First-principles data

PBEsol predicts that In2BiS4 (Imma, no. 74) (uniaxially strained by +3% along [010]) has a strain energy E_s of 2.054 meV per atom and a uniaxial stress (tension positive) of 0.750 GPa.